Relaxed structures from a DFT study of a Ge dangling bond (backed by two O and one Ge) near the interface of GeO2 on Ge(001) (model 2)

They can include metastable forms and reference structures, such as a clean host or a free molecule. Learned potentials proposed many of the starting structures, and made any amorphous part.

A reaction's end (ClGe124H4O64, net moment 1 μB), relaxed in r2SCAN:
193
Lattice="11.3532 0 0 0 11.3532 0 -0.3471 0.6245 28.2975" pbc="T T T"
O 11.121 2.5 0.085
Ge 4.547 4.334 0.133
O 6.173 8.16 0.117
O 0.62 8.367 0.14
Ge 7.647 1.657 0.185
O 3.963 9.782 0.356
O 9.862 10.167 0.887
O 9.549 4.517 0.999
Ge 2.909 5.746 1.417
Ge 5.208 8.969 1.35
Ge 5.859 2.825 1.542
Ge 11.071 9.007 1.53
Ge 8.394 5.71 1.643
Ge 8.719 11.347 1.638
Ge 2.246 0.761 1.771
Ge 0.386 2.449 1.756
Ge 1.375 4.435 2.829
Ge 9.805 7.312 2.845
Ge 6.915 10.155 2.814
Ge 4.132 7.294 2.861
Ge 4.196 1.646 2.961
Ge 1.292 10.218 2.999
Ge 9.93 1.508 3.127
Ge 6.973 4.372 3.075
Ge 11.256 5.861 4.234
Ge 5.577 0.178 4.345
Ge 2.719 8.699 4.308
Ge 8.322 8.684 4.264
Ge 8.459 2.99 4.421
Ge 2.805 3.122 4.362
Ge 5.553 5.905 4.358
Ge 11.269 0.124 4.567
Ge 1.287 7.274 5.723
Ge 1.393 1.642 5.793
Ge 6.986 1.589 5.792
Ge 4.152 4.507 5.821
Ge 9.891 4.453 5.754
Ge 7.003 7.283 5.774
Ge 4.162 10.098 5.752
Ge 9.742 10.054 5.795
Ge 2.773 0.192 7.184
Ge 8.388 0.166 7.21
Ge -0.055 3.041 7.195
Ge 5.579 3.047 7.187
Ge 2.704 5.897 7.203
Ge 8.441 5.854 7.162
Ge 5.576 8.697 7.188
Ge 11.203 8.656 7.173
Ge 1.293 10.125 8.548
Ge 4.166 1.62 8.613
Ge 9.842 1.605 8.586
Ge 1.321 4.455 8.644
Ge 7.01 4.455 8.594
Ge 9.83 7.244 8.63
Ge 4.154 7.289 8.611
Ge 6.979 10.121 8.631
Ge 5.583 0.222 10.026
Ge 2.746 3.028 10.049
Ge 8.426 3.034 9.996
Ge 5.576 5.852 10.026
Ge 2.715 8.727 9.968
Ge 8.392 8.668 10.018
Ge -0.094 11.54 10.011
Ge -0.107 5.848 10.065
Ge 6.993 1.662 11.436
Ge 1.346 7.301 11.414
Ge 4.129 10.147 11.374
Ge 9.832 10.086 11.4
Ge 1.313 1.609 11.464
Ge 4.174 4.437 11.483
Ge 9.811 4.422 11.467
Ge 6.966 7.277 11.468
Ge -0.085 8.682 12.826
Ge 5.487 8.723 12.807
Ge 2.782 11.547 12.843
Ge 8.38 11.512 12.751
Ge -0.113 3.024 12.893
Ge 5.597 3.049 12.947
Ge 8.386 5.841 12.884
Ge 2.765 5.91 12.854
Ge 9.777 1.509 14.193
Ge 9.898 7.222 14.246
Ge 1.382 10.078 14.209
Ge 6.911 10.163 14.16
Ge 4.196 1.554 14.334
Ge 1.335 4.515 14.253
Ge 4.122 7.348 14.341
Ge 6.987 4.489 14.425
Ge 8.259 8.594 15.404
Ge -0.022 11.52 15.52
Ge 8.368 2.885 15.631
Ge 2.783 3.095 15.581
Ge -0.101 5.846 15.774
Ge 5.849 6.316 15.782
Ge 2.659 8.696 15.801
Ge 5.597 11.443 15.796
O 7.125 7.473 16.172
H 3.642 3.967 16.506
Ge 1.193 1.797 16.842
O 8.799 9.48 16.826
Ge 10.088 4.004 16.905
Ge 7.034 1.551 17.173
Ge 4.01 10.143 17.24
Ge 10.392 10.097 17.245
Ge 1.043 7.452 17.278
O 5.208 6.248 17.449
O 0.018 2.948 17.554
O -0.055 8.71 17.883
O 5.863 2.672 17.988
Ge 2.592 0.546 18.414
O 9.183 4.395 18.385
O 4.555 8.984 18.503
O 10.089 11.295 18.493
O 1.676 6.625 18.73
Ge 5.262 7.405 18.781
Ge 8.492 0.559 19.012
O 7.514 10.426 19.143
O 3.385 1.909 19.276
Ge 5.04 2.393 19.506
O 1.606 10.902 19.489
O 6.76 7.778 19.612
O 4.354 6.441 19.95
Ge 9.819 4.384 19.995
Ge 1.153 5.898 20.239
O 5.873 1.067 20.286
O 10.744 5.834 20.252
O 10.718 2.949 20.432
Ge 7.299 9.252 20.393
O 1.792 4.253 20.456
O 5.246 3.72 20.602
O 8.353 4.192 20.957
Ge 5.001 5.348 21.142
Ge 0.985 11.151 21.099
O 8.774 8.81 21.185
H 8.324 2.706 21.302
Ge 0.858 3.034 21.348
O 10.635 10.844 21.288
O 1.475 1.426 21.536
O 1.522 6.828 21.665
O 6.376 10.009 21.704
Cl 8.496 1.488 21.85
Ge 5.598 11.567 21.777
O 6.465 5.978 21.874
O 3.905 11.137 21.861
O 1.597 9.839 22.067
O 3.934 8.215 22.245
Ge 9.765 9.729 22.307
Ge 7.756 4.966 22.433
O 3.826 5.323 22.434
Ge 3.226 9.76 22.65
Ge 2.946 6.807 22.669
O 0.554 3.616 22.961
O 9.147 5.753 23.1
O 10.476 8.387 23.156
O 5.709 1.135 23.25
O 7.122 3.762 23.493
O 8.848 10.683 23.45
Ge 9.349 7.287 23.923
O 7.719 7.941 24.041
Ge 6.556 2.297 24.228
O 0.552 11.017 24.263
O 2.638 6.986 24.38
O 3.089 9.806 24.424
H 1.343 10.463 24.382
Ge 0.976 3.285 24.622
O 2.644 2.75 24.737
O 7.87 1.507 25.064
Ge 8.468 11.207 25.061
O 0.735 4.841 25.344
Ge 3.376 8.287 25.309
O 5.43 2.928 25.414
O 10.21 7.063 25.403
O 5.118 8.143 25.368
Ge 6.828 8.504 25.445
O -0.049 2.142 25.454
O 7.157 10.212 25.68
Ge 0.116 11.777 25.767
Ge 3.813 2.775 26.035
Ge 10.824 5.657 26.209
O 9.837 11.234 26.157
O 9.424 4.644 26.519
O 7.517 7.535 26.726
O 2.482 8.29 26.8
O 3.828 1.295 26.985
O 1.28 11.333 26.998
O 3.4 4.124 27.08
H 6.661 1.754 27.214
O 5.317 6.084 27.643
O 0.264 6.313 27.612
Ge 1.351 7.647 28.019
Ge 2.669 11.788 28.003
Ge 9.175 3.849 28.066
Ge 6.582 7.206 28.169

A reaction's end (ClGe124H4O64, net moment 1 μB), relaxed in r2SCAN:
193
Lattice="11.3532 0 0 0 11.3532 0 -0.3471 0.6245 28.2975" pbc="T T T"
O 11.107 2.552 0.027
Ge 4.557 4.364 0.114
O 6.215 8.199 0.072
O 0.657 8.409 0.142
Ge 7.626 1.694 0.186
O 3.989 9.793 0.27
O 9.859 10.193 0.842
O 9.536 4.533 0.995
Ge 5.212 8.982 1.299
Ge 5.853 2.864 1.541
Ge 2.895 5.707 1.463
Ge 11.065 9.045 1.516
Ge 8.394 5.735 1.645
Ge 8.71 11.361 1.613
Ge 2.247 0.782 1.719
Ge 0.376 2.462 1.702
Ge 1.355 4.412 2.85
Ge 4.133 7.313 2.831
Ge 9.809 7.341 2.83
Ge 6.906 10.167 2.788
Ge 4.185 1.666 2.937
Ge 1.295 10.25 2.975
Ge 9.93 1.528 3.092
Ge 6.969 4.403 3.075
Ge 11.247 5.876 4.222
Ge 8.315 8.703 4.245
Ge 5.571 0.195 4.316
Ge 5.543 5.931 4.345
Ge 2.719 8.721 4.279
Ge 8.462 3.007 4.4
Ge 2.792 3.112 4.365
Ge 11.266 0.15 4.541
Ge 9.886 4.471 5.745
Ge 1.289 7.292 5.699
Ge 4.16 10.12 5.731
Ge 1.382 1.647 5.792
Ge 6.984 1.605 5.765
Ge 4.144 4.522 5.8
Ge 6.999 7.304 5.759
Ge 9.74 10.075 5.77
Ge 8.428 5.867 7.144
Ge 11.196 8.666 7.145
Ge 2.765 0.196 7.171
Ge 8.379 0.179 7.187
Ge -0.067 3.054 7.179
Ge 5.571 3.057 7.162
Ge 2.697 5.911 7.181
Ge 5.566 8.715 7.164
Ge 1.282 10.13 8.529
Ge 4.157 1.632 8.595
Ge 9.832 1.616 8.568
Ge 1.316 4.468 8.626
Ge 6.997 4.468 8.574
Ge 4.146 7.306 8.589
Ge 9.825 7.256 8.611
Ge 6.971 10.132 8.612
Ge 2.698 8.729 9.945
Ge 5.566 0.225 10.005
Ge 2.734 3.039 10.034
Ge 8.408 3.041 9.971
Ge -0.117 5.852 10.044
Ge 5.559 5.86 10.004
Ge 8.383 8.675 10
Ge -0.111 11.542 9.99
Ge 1.298 1.609 11.443
Ge 6.973 1.674 11.411
Ge 9.797 4.421 11.443
Ge 1.332 7.307 11.397
Ge 4.113 10.144 11.354
Ge 9.821 10.093 11.393
Ge 4.159 4.456 11.473
Ge 6.958 7.279 11.451
Ge 8.343 11.512 12.721
Ge 2.742 5.92 12.841
Ge -0.103 8.674 12.814
Ge 5.462 8.707 12.787
Ge 2.758 11.539 12.818
Ge -0.139 3.014 12.872
Ge 5.573 3.049 12.917
Ge 8.377 5.837 12.864
Ge 6.883 10.16 14.13
Ge 9.737 1.499 14.173
Ge 1.301 4.52 14.222
Ge 9.88 7.216 14.245
Ge 1.376 10.062 14.197
Ge 4.166 1.554 14.3
Ge 4.109 7.342 14.347
Ge 6.962 4.499 14.397
Ge 8.223 8.587 15.372
Ge 2.757 3.104 15.529
Ge -0.045 11.508 15.482
Ge 8.35 2.912 15.607
Ge -0.114 5.836 15.777
Ge 5.839 6.306 15.793
Ge 2.67 8.708 15.8
Ge 5.498 11.383 15.757
O 7.088 7.498 16.193
H 3.604 3.954 16.486
Ge 1.167 1.795 16.756
O 8.812 9.501 16.768
Ge 10.071 3.995 16.916
Ge 6.946 1.544 17.026
Ge 10.438 10.043 17.211
Ge 1.088 7.428 17.265
Ge 4.022 10.077 17.333
O -0.015 2.907 17.539
O 5.266 6.158 17.488
O -0.045 8.66 17.878
O 6.025 2.562 18.186
Ge 2.561 0.569 18.317
O 9.241 4.315 18.483
O 4.481 8.839 18.573
O 9.953 11.082 18.563
Ge 8.271 11.578 18.572
O 1.765 6.659 18.744
Ge 5.272 7.302 18.828
O 7.14 10.282 18.93
O 3.307 2.09 18.963
Ge 4.941 2.271 19.526
O 1.502 11.119 19.479
O 6.752 7.682 19.719
Ge 10.075 4.287 19.986
O 4.382 6.306 19.999
O 5.164 0.728 20.321
O 10.902 5.774 20.282
Ge 1.318 5.94 20.27
Ge 7.234 9.252 20.329
Cl 8.307 1.264 20.527
O 10.958 2.881 20.486
O 1.985 4.306 20.503
O 5.278 3.547 20.672
H 8.197 3.219 20.89
O 8.856 9.15 20.954
O 8.582 4.112 21.082
Ge 5.02 5.189 21.167
Ge 1.172 11.289 21.174
Ge 1.09 3.084 21.418
O 10.832 11.084 21.46
O 1.808 1.519 21.637
O 1.667 6.865 21.707
O 6.337 9.967 21.667
O 6.526 5.791 21.851
O 1.999 9.967 21.924
Ge 5.658 11.558 21.904
Ge 9.735 9.984 22.227
O 4.057 8.211 22.449
Ge 7.871 4.986 22.545
O 3.912 5.263 22.508
O 6.388 1.565 22.716
Ge 3.069 6.773 22.756
O 9.255 5.947 22.882
Ge 3.373 9.753 22.947
O 0.629 3.711 22.974
O 4.341 11.185 22.984
O 10.393 8.632 23.119
O 8.752 10.969 23.297
O 7.567 3.834 23.774
Ge 9.384 7.413 23.847
O 7.706 7.921 23.998
Ge 6.692 2.377 24.223
O 0.626 11.041 24.174
H 1.254 10.32 24.374
O 2.734 6.783 24.472
Ge 0.957 3.315 24.648
O 2.819 9.569 24.611
O 2.6 2.73 24.756
Ge 8.481 11.221 25.007
O 7.824 1.485 25.191
O 5.364 2.949 25.177
O -0.117 2.123 25.339
O 10.288 7.097 25.279
O 5.112 8.194 25.336
O 0.711 4.827 25.442
Ge 3.363 8.108 25.446
Ge 6.83 8.485 25.425
O 7.185 10.192 25.588
Ge 0.147 11.774 25.681
Ge 3.826 2.787 25.994
O 9.885 11.148 26.045
Ge 10.769 5.702 26.203
O 9.349 4.72 26.497
O 7.534 7.524 26.696
O 3.879 1.315 26.944
O 1.306 11.379 26.927
O 3.468 4.158 27.018
O 2.579 8.05 26.975
H 6.608 1.824 27.217
O 5.307 6.138 27.623
O 0.118 6.373 27.637
Ge 9.147 3.887 28.044
Ge 2.696 11.809 27.955
Ge 1.291 7.595 28.124
Ge 6.598 7.228 28.158

A reaction's end (ClGe124H3O64), relaxed in r2SCAN:
192
Lattice="11.3532 0 0 0 11.3532 0 -0.3471 0.6245 28.2975" pbc="T T T"
O 11.104 2.516 0.048
Ge 4.553 4.338 0.119
O 6.219 8.18 0.121
Ge 7.629 1.67 0.17
O 0.661 8.393 0.169
O 3.982 9.787 0.295
O 9.852 10.168 0.87
O 9.528 4.483 1.03
Ge 5.197 8.967 1.321
Ge 5.855 2.834 1.542
Ge 2.887 5.692 1.451
Ge 11.062 9.019 1.533
Ge 8.39 5.711 1.635
Ge 8.699 11.344 1.616
Ge 2.246 0.755 1.729
Ge 0.37 2.437 1.721
Ge 4.118 7.287 2.839
Ge 9.803 7.309 2.836
Ge 6.899 10.148 2.8
Ge 4.185 1.641 2.943
Ge 1.356 4.394 2.85
Ge 1.29 10.227 2.987
Ge 9.918 1.503 3.103
Ge 6.964 4.383 3.072
Ge 11.248 5.851 4.231
Ge 5.568 0.175 4.331
Ge 2.711 8.695 4.292
Ge 8.313 8.678 4.25
Ge 8.454 2.989 4.406
Ge 2.794 3.093 4.368
Ge 5.539 5.908 4.351
Ge 11.26 0.128 4.552
Ge 1.285 7.267 5.713
Ge 4.157 10.091 5.741
Ge 1.384 1.626 5.796
Ge 6.981 1.584 5.778
Ge 9.883 4.443 5.75
Ge 4.144 4.497 5.809
Ge 6.998 7.278 5.765
Ge 9.739 10.048 5.779
Ge 2.766 0.176 7.18
Ge -0.06 3.031 7.191
Ge 5.574 3.038 7.176
Ge 8.434 5.847 7.155
Ge 2.7 5.887 7.194
Ge 11.198 8.647 7.161
Ge 5.573 8.69 7.18
Ge 8.384 11.509 7.196
Ge 1.289 10.11 8.542
Ge 4.161 1.608 8.603
Ge 9.839 1.589 8.577
Ge 1.319 4.444 8.638
Ge 7.006 4.444 8.585
Ge 9.828 7.234 8.622
Ge 4.154 7.275 8.602
Ge 6.979 10.111 8.623
Ge 2.745 3.017 10.044
Ge 8.424 3.02 9.983
Ge 5.576 5.84 10.022
Ge 2.713 8.711 9.957
Ge 8.393 8.657 10.014
Ge -0.096 11.525 10.006
Ge 5.578 11.561 10.016
Ge -0.109 5.835 10.058
Ge 6.991 1.65 11.42
Ge 1.349 7.285 11.403
Ge 4.128 10.125 11.365
Ge 9.834 10.071 11.403
Ge 1.313 1.594 11.458
Ge 4.176 4.425 11.482
Ge 9.81 4.402 11.456
Ge 6.971 7.263 11.466
Ge 8.372 11.503 12.74
Ge 2.769 5.904 12.849
Ge -0.081 8.654 12.823
Ge 5.487 8.704 12.806
Ge 2.779 11.524 12.83
Ge -0.115 3.007 12.889
Ge 5.605 3.031 12.94
Ge 8.392 5.819 12.879
Ge 9.759 1.499 14.189
Ge 1.335 4.508 14.239
Ge 9.911 7.185 14.249
Ge 1.392 10.047 14.201
Ge 6.911 10.15 14.152
Ge 4.2 1.528 14.312
Ge 6.989 4.478 14.424
Ge 4.132 7.33 14.351
Ge 8.262 8.565 15.373
Ge 2.796 3.086 15.537
Ge -0.028 11.496 15.484
Ge 8.401 2.915 15.645
Ge -0.079 5.822 15.799
Ge 5.858 6.295 15.801
Ge 2.691 8.695 15.806
Ge 5.574 11.41 15.797
O 7.127 7.466 16.172
H 3.65 3.938 16.485
Ge 1.213 1.761 16.754
O 8.839 9.458 16.776
Ge 10.128 3.981 16.965
Ge 7.01 1.563 17.096
Ge 10.438 10.053 17.218
Ge 1.103 7.432 17.279
Ge 4.036 10.099 17.307
O 0.04 2.865 17.529
O 5.263 6.187 17.48
O 0 8.695 17.873
O 6.003 2.611 18.145
Ge 2.601 0.578 18.351
O 9.273 4.319 18.467
O 4.532 8.879 18.528
O 9.985 11.121 18.544
O 1.766 6.66 18.739
Ge 8.307 11.63 18.686
Ge 5.293 7.326 18.832
O 7.195 10.287 18.92
O 3.334 2.107 18.95
Ge 4.967 2.33 19.532
O 1.553 11.099 19.492
O 6.775 7.707 19.705
O 4.402 6.352 20.002
Ge 9.925 4.319 20.084
O 10.862 5.795 20.244
O 5.206 0.771 20.291
Ge 1.257 5.944 20.265
Ge 7.25 9.272 20.335
O 10.918 2.927 20.471
O 1.961 4.332 20.513
Cl 8.32 1.319 20.551
O 5.218 3.599 20.682
O 8.49 4.186 21.038
O 8.86 9.155 20.98
Ge 5.045 5.248 21.198
Ge 1.16 11.311 21.179
Ge 1.034 3.11 21.396
O 10.821 11.087 21.445
O 1.78 1.55 21.605
O 6.327 9.995 21.65
O 1.641 6.915 21.669
O 6.501 5.849 21.944
Ge 5.675 11.599 21.885
O 1.962 9.996 21.966
Ge 9.736 9.999 22.25
Ge 7.911 4.973 22.463
O 3.874 5.312 22.492
O 4.041 8.252 22.45
O 6.39 1.584 22.729
Ge 3.033 6.818 22.725
Ge 3.371 9.799 22.942
O 4.327 11.236 22.934
O 0.603 3.708 22.979
O 9.253 5.962 22.962
O 10.394 8.661 23.16
O 8.751 10.994 23.311
O 7.532 3.912 23.786
Ge 9.369 7.436 23.871
O 7.71 8.015 24.009
Ge 6.716 2.437 24.205
O 0.62 11.086 24.189
O 2.689 6.846 24.446
H 1.258 10.372 24.376
Ge 0.948 3.332 24.645
O 2.851 9.637 24.625
O 2.594 2.745 24.758
Ge 8.463 11.257 25.015
O 7.832 1.528 25.191
O 5.376 2.931 25.21
O 10.254 7.141 25.332
O -0.108 2.155 25.393
O 0.7 4.85 25.435
Ge 3.351 8.145 25.426
O 5.104 8.2 25.391
Ge 6.819 8.529 25.43
O 7.166 10.238 25.626
Ge 0.129 11.798 25.7
Ge 3.827 2.78 25.984
O 9.868 11.177 26.062
Ge 10.756 5.72 26.194
O 9.348 4.724 26.52
O 7.523 7.551 26.699
O 3.862 1.312 26.953
O 3.457 4.136 27.035
O 2.561 8.069 26.962
O 1.279 11.372 26.955
H 6.604 1.786 27.212
O 5.31 6.113 27.647
O 0.113 6.357 27.65
Ge 9.155 3.868 28.045
Ge 2.686 11.796 27.952
Ge 6.598 7.216 28.149
Ge 1.29 7.583 28.105

A reaction's end (ClGe124H4O64, net moment 1 μB), relaxed in HSE06:
193
Lattice="11.3532 0 0 0 11.3532 0 -0.3471 0.6245 28.2975" pbc="T T T"
O 11.125 2.502 0.12
Ge 4.561 4.339 0.148
Ge 7.661 1.672 0.205
O 6.201 8.166 0.166
O 0.624 8.346 0.171
O 3.989 9.811 0.386
O 9.853 10.16 0.912
O 9.553 4.529 1.018
Ge 2.911 5.747 1.417
Ge 5.216 8.977 1.373
Ge 11.07 9.008 1.541
Ge 5.868 2.832 1.559
Ge 8.402 5.721 1.655
Ge 8.72 11.347 1.65
Ge 2.255 0.766 1.795
Ge 0.394 2.449 1.784
Ge 1.38 4.44 2.84
Ge 6.914 10.162 2.831
Ge 4.127 7.299 2.867
Ge 9.808 7.32 2.861
Ge 4.205 1.655 2.977
Ge 1.29 10.22 3.01
Ge 9.93 1.508 3.142
Ge 6.978 4.385 3.087
Ge 11.26 5.865 4.242
Ge 2.716 8.701 4.316
Ge 8.322 8.691 4.275
Ge 5.579 0.185 4.36
Ge 8.46 2.995 4.429
Ge 2.81 3.128 4.37
Ge 5.55 5.913 4.364
Ge 11.27 0.125 4.58
Ge 1.288 7.276 5.731
Ge 1.397 1.646 5.795
Ge 6.989 1.595 5.801
Ge 4.155 4.514 5.828
Ge 9.895 4.456 5.758
Ge 7.003 7.287 5.779
Ge 4.161 10.1 5.757
Ge 9.741 10.056 5.805
Ge 2.773 0.193 7.186
Ge 8.389 0.168 7.216
Ge -0.054 3.042 7.196
Ge 5.579 3.05 7.191
Ge 2.704 5.9 7.208
Ge 8.441 5.856 7.163
Ge 5.577 8.7 7.191
Ge 11.202 8.657 7.178
Ge 1.292 10.127 8.547
Ge 4.166 1.621 8.613
Ge 9.844 1.607 8.586
Ge 1.321 4.456 8.645
Ge 7.012 4.457 8.594
Ge 9.829 7.244 8.632
Ge 4.155 7.29 8.611
Ge 6.978 10.122 8.633
Ge 5.582 0.222 10.025
Ge 2.744 3.027 10.047
Ge 8.426 3.034 9.993
Ge 5.575 5.852 10.023
Ge 2.714 8.727 9.963
Ge 8.39 8.667 10.017
Ge -0.095 11.54 10.008
Ge -0.108 5.847 10.064
Ge 6.992 1.663 11.432
Ge 1.349 7.298 11.407
Ge 4.126 10.146 11.369
Ge 9.83 10.087 11.395
Ge 1.31 1.608 11.46
Ge 4.175 4.435 11.477
Ge 9.81 4.42 11.463
Ge 6.963 7.276 11.465
Ge 8.377 11.511 12.746
Ge 2.765 5.907 12.847
Ge -0.085 8.68 12.813
Ge 5.481 8.72 12.8
Ge 2.777 11.543 12.835
Ge -0.116 3.022 12.888
Ge 5.595 3.045 12.938
Ge 8.382 5.837 12.876
Ge 9.774 1.509 14.187
Ge 1.335 4.512 14.243
Ge 9.899 7.22 14.228
Ge 1.378 10.072 14.198
Ge 6.906 10.158 14.15
Ge 4.192 1.551 14.319
Ge 4.12 7.343 14.335
Ge 6.982 4.486 14.413
Ge 8.258 8.585 15.384
Ge -0.029 11.512 15.509
Ge 8.368 2.889 15.623
Ge 2.781 3.089 15.57
Ge -0.104 5.842 15.756
Ge 5.852 6.308 15.767
Ge 2.648 8.684 15.788
Ge 5.585 11.439 15.778
O 7.146 7.441 16.132
H 3.643 3.957 16.498
Ge 1.187 1.79 16.825
O 8.802 9.47 16.797
Ge 10.09 4.005 16.899
Ge 7.023 1.549 17.15
Ge 3.999 10.137 17.215
Ge 10.382 10.088 17.23
Ge 1.032 7.442 17.269
O 5.229 6.249 17.434
O 0.016 2.941 17.525
O -0.059 8.707 17.85
O 5.87 2.659 17.987
Ge 2.583 0.53 18.393
O 9.206 4.426 18.375
O 4.566 8.973 18.453
O 10.065 11.278 18.475
O 1.637 6.612 18.725
Ge 5.267 7.403 18.762
Ge 8.472 0.546 18.978
O 7.488 10.428 19.127
O 3.399 1.879 19.236
Ge 5.036 2.386 19.492
O 1.61 10.892 19.479
O 6.751 7.785 19.602
O 4.359 6.451 19.931
Ge 9.801 4.404 19.995
Ge 1.129 5.908 20.245
O 5.871 1.091 20.308
O 10.728 5.843 20.275
O 10.702 2.975 20.429
Ge 7.288 9.257 20.375
O 1.759 4.267 20.474
O 5.197 3.732 20.563
O 8.339 4.2 20.944
Ge 4.982 5.35 21.122
Ge 0.984 11.148 21.081
O 8.763 8.836 21.166
H 8.324 2.666 21.289
Ge 0.835 3.034 21.345
O 10.644 10.831 21.29
O 1.458 1.43 21.483
O 1.525 6.841 21.656
O 6.362 10.013 21.676
Cl 8.513 1.473 21.84
Ge 5.597 11.569 21.78
O 6.444 5.951 21.865
O 3.911 11.146 21.892
O 1.603 9.858 22.064
O 3.918 8.227 22.25
Ge 9.759 9.725 22.297
Ge 7.737 4.951 22.421
O 3.812 5.339 22.411
Ge 2.941 6.818 22.664
Ge 3.22 9.769 22.657
O 0.537 3.562 22.971
O 9.108 5.749 23.1
O 10.442 8.371 23.139
O 5.746 1.117 23.253
O 7.118 3.741 23.477
O 8.875 10.687 23.453
Ge 9.326 7.277 23.915
O 7.706 7.937 24.052
Ge 6.564 2.288 24.234
O 0.601 11.012 24.313
O 2.657 6.989 24.375
O 3.087 9.797 24.425
H 1.409 10.488 24.435
Ge 0.979 3.28 24.628
O 2.654 2.784 24.746
O 7.876 1.499 25.063
Ge 8.481 11.207 25.058
O 0.711 4.839 25.321
Ge 3.376 8.287 25.313
O 5.433 2.905 25.414
O 10.183 7.045 25.39
O 5.114 8.17 25.391
O -0.009 2.135 25.488
Ge 6.825 8.508 25.451
O 7.177 10.208 25.671
Ge 0.132 11.772 25.797
Ge 3.819 2.784 26.04
O 9.848 11.235 26.148
Ge 10.819 5.658 26.2
O 9.437 4.642 26.55
O 7.508 7.551 26.736
O 2.481 8.283 26.8
O 3.801 1.308 26.986
O 3.436 4.129 27.09
O 1.27 11.344 27.053
H 6.679 1.784 27.225
O 0.275 6.322 27.583
O 5.33 6.099 27.684
Ge 1.35 7.644 28.016
Ge 2.677 11.795 28.026
Ge 9.193 3.859 28.097
Ge 6.594 7.219 28.184
